First-principles data

Within rev-vdW-DF2, the band of the symmetric Si-H stretch of SiH2 bonded to Cl and O (one mode per cell) at the reacting site after the step O-SiMe3* + SiH2Cl2 → O-SiH2Cl* + SiMe3Cl (earlier: SiMe3(NMe2) binds at O-H and loses NMe2 as HNMe2) on α-cristobalite SiO2(101) with 4.9 single silanols per nm² (1.6 nm² cell) (remark: such values missed their lab check in r2SCAN+rVV10; the product may have lower forms) is found to have a harmonic wavenumber of 2194 1/cm.